Computed values

W3PtS6Se2 [P3m1]; rev-vdW-DF2; formation energy: -0.5 eV/atom
NbCo₆Cu₅ [Cmmm, #65]; DFT-PBEsol; longitudinal speed of sound in a polycrystal: 5.739 km/s; transverse speed of sound in a polycrystal: 2.900 km/s; elastic Debye temperature: 431.5 K
Ta₂V₄FeIr [Pm, #6], uniaxial strain ∥ [010]: +0.5%; DFT-PBEsol; volume: 14 Å³/atom
GeSi₇ [P-4m2, #115]; DFT-r2SCAN; elastic constant C33: 162.4 GPa; elastic constant C44: 80.92 GPa; Poisson's ratio (Hill average): 0.209; Vickers hardness (empirical estimate): 10.24 GPa; longitudinal speed of sound in a polycrystal: 8.206 km/s; transverse speed of sound in a polycrystal: 4.976 km/s